Calculated properties

Within HSE06 on r2SCAN geometries, a Ga atom (neighbours O at 1.78, 1.89 and 1.90 Å; H at 1.58 Å; nearest metal Zn at 3.07 Å; 1.58 Å from the defect) at an O vacancy holding one H (charge -1; as H on metal; the missing O was bonded to 1 In, 2 Ga and 1 Zn; nearest metals Ga at 1.8 Å, In at 2.5 Å, Ga at 2.5 Å, Zn at 2.7 Å and Zn at 2.9 Å) in amorphous InGaZnO4 of low density (5.53 g/cm³) (remark: such values missed their lab check; a learned potential made the glass; it may ionize in a larger cell; metals trap two of the electrons, and in HSE06 such forms are almost never as stable as charge +1; includes a lasting rearrangement of the glass) is found to have a C_Q(⁷¹Ga) of -26.7 MHz and a quadrupole asymmetry parameter η of 0.34. A Ga atom (bonded to 5 O; 3.14 Å from the defect) at interstitial H (charge -1; as H on metal; nearest metals Ga at 1.5 Å, Ga at 2.7 Å, Ga at 2.9 Å, Ga at 3.1 Å and Ga at 3.4 Å) in amorphous Ga₂O₃ was studied in r²SCAN (remark: such values missed their lab check; a learned potential made the glass; usually not the lowest form at this charge), where its C_Q(⁷¹Ga) equals -6.5 MHz and its quadrupole asymmetry parameter η equals 0.77. A Ga atom (bonded to 5 O and 1 H; to 5 O without the defect; 1.86 Å from the defect) at interstitial H (charge -1; as H on metal; nearest metals Zn at 1.7 Å, Ga at 1.9 Å, Ga at 2.5 Å, Ga at 2.8 Å and Zn at 3.1 Å) in amorphous indium gallium zinc oxide with an atomic ratio of In:Ga:Zn = 1:2:1 was studied in HSE06 on r2SCAN geometries (remark: such values missed their lab check; a learned potential made the glass; usually not the lowest form at this charge; includes a lasting rearrangement of the glass), where its C_Q(⁷¹Ga) equals -17.7 MHz. Within r²SCAN, a Ga atom (bonded to 4 O at 1.83 to 1.91 Å) in amorphous indium gallium zinc oxide with an atomic ratio of In:Ga:Zn = 5:1:6 (no defects, quench #1) (remark: such values missed their lab check; a learned potential made the glass) is found to have a C_Q(⁷¹Ga) of 18.3 MHz and a quadrupole asymmetry parameter η of 0.78.